First-principles data

PET-OMat-S (machine-learned potential) predicts that Ba4Zn6TlSiSn8 (I-42m) has an elastic stiffness coefficient c44 of 24.01 GPa, a Poisson's ratio (Voigt–Reuss–Hill average) of 0.333, a v_L (polycrystal) of 3.072 km/s, a transverse wave speed c_T in a polycrystalline solid of 1.538 km/s and a θ_D^el of 170.0 K.
PET-OMat-S (machine-learned potential) predicts that tetragonal Cr3Co4Si (I4/mmm) has an elastic stiffness coefficient c44 of 148.9 GPa, a Poisson's ratio (Voigt–Reuss–Hill average) of 0.270, a v_L (polycrystal) of 6.798 km/s, a transverse wave speed c_T in a polycrystalline solid of 3.817 km/s and a θ_D^el of 562.3 K.
optB88-vdW gives cubic VRu3 (Pm-3m) an elastic stiffness coefficient c44 of 177.7 GPa, a Poisson's ratio (Voigt–Reuss–Hill average) of 0.294, a v_L (polycrystal) of 6.557 km/s, a transverse wave speed c_T in a polycrystalline solid of 3.541 km/s and a θ_D^el of 489.7 K.
MACE-MPA-0 (machine-learned potential) gives tetragonal Zr2Co2GeSb (I-42d) an elastic stiffness coefficient c44 of 59.92 GPa, a Poisson's ratio (Voigt–Reuss–Hill average) of 0.304, a v_L (polycrystal) of 5.603 km/s, a transverse wave speed c_T in a polycrystalline solid of 2.972 km/s and a θ_D^el of 377.9 K.
GGA-PBEsol predicts that hexagonal Ti4C2TeSe (P-6m2) has an elastic stiffness coefficient c44 of 133.3 GPa, a Poisson's ratio (Voigt–Reuss–Hill average) of 0.214, a v_L (polycrystal) of 7.101 km/s, a transverse wave speed c_T in a polycrystalline solid of 4.283 km/s and a θ_D^el of 587.4 K.
PET-OMAD-S (machine-learned potential) predicts that YGaN2 (P3m1) has an elastic stiffness coefficient c44 of 30.95 GPa, a Poisson's ratio (Voigt–Reuss–Hill average) of 0.365, a v_L (polycrystal) of 5.843 km/s, a transverse wave speed c_T in a polycrystalline solid of 2.695 km/s and a θ_D^el of 370.1 K.
GGA-PBEsol predicts that tetragonal MgCdS2 (P4/mmm) has an elastic stiffness coefficient c44 of 40.84 GPa, a Poisson's ratio (Voigt–Reuss–Hill average) of 0.272, a v_L (polycrystal) of 5.642 km/s, a transverse wave speed c_T in a polycrystalline solid of 3.156 km/s and a θ_D^el of 393.8 K.
PET-OMAD-S (machine-learned potential) gives hexagonal Pd2Ge3 (P6_3/mmc) an elastic stiffness coefficient c44 of 31.67 GPa, a Poisson's ratio (Voigt–Reuss–Hill average) of 0.421, a v_L (polycrystal) of 4.155 km/s, a transverse wave speed c_T in a polycrystalline solid of 1.536 km/s and a θ_D^el of 201.1 K.